Calculated properties

crystal; space group; system; method; remark; result
fluorite neptunium(IV) oxide(110) surface; -; 7.5 Å film; DFT (r2SCAN); -; ionisation energy 3.01 eV
H2Na6SeTe; Fm-3m, no. 225; -; RPA@r²SCAN; doubtful: it includes the strain energy of another functional's geometry; E_form -0.86 eV per atom
Hf5Ru4V(110) surface; P4/mmm, no. 123; 4.5 Å film; DFT (r2SCAN); "not the ground state; doubtful"; "average nearest-neighbour interatomic distance 2.609 Å; film thickness (nucleus to nucleus) 2.280 Å; minimum interatomic distance 2.585 Å"
ilmenite-type MgSnO3; R-3; -; DFT (r2SCAN); -; V/N 11.3 Å³/atom
AlPb2Ti5; I4/mcm, no. 140; -; PET-MAD-S 1.6 (machine-learned potential); -; E_form -0.24 eV per atom
Pd5Se4; P21/c; -; DFT (r2SCAN); -; ΘD (elastic) 240.2 K
RhV15; Pm-3m, no. 221; -; PBEsol+DMFT; -; "largest long-lived d-shell local moment in the paramagnetic state 0.363 Bohr magnetons; largest unscreened (instantaneous) d-shell local moment 1.924 Bohr magnetons"
Cd8S3Se5; P3m1; Sb substituting for Se (site 2 of 5), 1 in 15; DFT (r2SCAN); -; ΔE_sub 2.52 eV
N3Ti2Zr; P-3m1, no. 164; V(N)^0 (site 2 of 4), 48-atom cell, from the pure elements; hybrid DFT (HSE06); doubtful: it includes the strain energy of another functional's geometry; E_f 2.60 eV
Hf2ScZn9(100) surface; C2/m, no. 12; 8.4 Å film; hybrid DFT (HSE06); -; mean density of states in a window of roughly ±0.2 eV centred on EF 0.434 states/eV per atom
Mo5Se9Te; Cm, no. 8; sheet, 1 layer; rev-vdW-DF2; -; E_form -0.56 eV per atom
Sc3Si5; P31m, no. 157; V(Si)^0 (3-fold site), 24-atom cell; vdW-DF-C09; -; mean density of states in a window of roughly ±0.4 eV centred on EF 0.408 states/eV per atom
Al2Cu9Sr3; C2/m, no. 12; -; DFT (r2SCAN); -; "a-axis length 10.88 Å; b-axis length 12.51 Å; lattice parameter c 4.156 Å"
GeK2MgSe4; -; (100) film, about 12 Å thick (on the ordered crystal's own axes); vdW-DF; -; CBM depth below vacuum 3.50 eV
europium diiodide; Pbca, no. 61; V(I)^0 (3-fold site), 24-atom cell; DFT-PBEsol; -; "average outward relaxation of the first-neighbor shell around the defect -0.026 Å; maximum atomic displacement in the host lattice 0.161 Å"
TiRhPtZn; I-4m2; (100) surface, 6.0 Å film; HISS; -; work function 4.51 eV
In7Pd2Sc; I4/mmm, no. 139; -; DFT (r2SCAN); -; "a-axis length 4.555 Å; lattice parameter c 21.32 Å"
GaB4P5; Imm2; neutral F interstitial, 30-atom cell, from the pure elements; SevenNet-l3i5 (machine-learned potential); -; E_f -0.79 eV
MnRhCl6; C2; -; PBEsol+SOC; -; magnetic moment per atom 0.50 μB/atom
Au3CuPd2Sn6(10-10) surface; P-3m1, no. 164; 10.9 Å film; DFT-PBEsol; -; mean density of states in a window of roughly ±0.2 eV centred on EF 0.494 states/eV per atom
Gd2Mg3Ni2(110) surface; Cmmm, no. 65; 7.6 Å film; hybrid DFT (HSE06); -; calculated band gap 0.00 eV
wurtsalt N2ZnZr; -; -; DFT (LDA); doubtful: it includes the strain energy of another functional's geometry; E_form -1.23 eV per atom
Cr2V3W6(110) surface; C2/m, no. 12; 4.2 Å film; DFT (r2SCAN); -; "average nearest-neighbour interatomic distance 2.403 Å; film thickness (nucleus to nucleus) 2.700 Å; minimum interatomic distance 2.299 Å"
Al2BGaP4; Amm2, no. 38; Si(Al), 1 in 8; DFT (r2SCAN); -; ΔE_sub 1.56 eV
L12 AuCu3(311) surface; Pm-3m, no. 221; 4.5 Å film; DFT (LDA); -; mean density of states in a window of roughly ±0.2 eV centred on EF 0.327 states/eV per atom
Al2GaInN4; Cm, no. 8; -; hybrid DFT (HSE06); doubtful: it includes the strain energy of another functional's geometry; mixing enthalpy with respect to P3m1 AlGaN2 and P3m1 AlInN2 4.191 meV per atom
kesterite Cu2GeTe4Zn; -; -; HSE12s; doubtful; calculated maximum bandgap in the neighbourhood of the Fermi energy 0.598 eV
Sc6As3PS2; P-1; -; DFT (r2SCAN); -; "a-axis length 3.794 Å; b-axis length 7.585 Å; lattice parameter c 8.483 Å"
AlGa3InSb5; Cm, no. 8; -; DFT (r2SCAN); -; "E_onset (α = 10 μm⁻¹) 1.662 eV; optical reflectance for 589 nm light 42.53 %; n at 589 nm 4.178; n at 193 nm 0.805; k (193 nm) 2.283"
BaCu2O2; I41/amd; Rh substituting for Cu, 1 in 12; hybrid DFT (HSE06); doubtful; calculated maximum bandgap in the neighbourhood of the Fermi energy 1.485 eV
Sc5SnTe5(010) surface; C2/m, no. 12; 8.7 Å film; WC; -; work function 3.78 eV
CaZrSi2O7; C2; Sb substituting for Si, 1 in 6; hybrid DFT (HSE06); -; "a-axis length 6.953 Å; b-axis length 8.760 Å; lattice parameter c 4.760 Å; average of the 4 shortest interatomic distances from the doping site 1.959 Å; per-atom volume change ΔV/V0 3.422 %"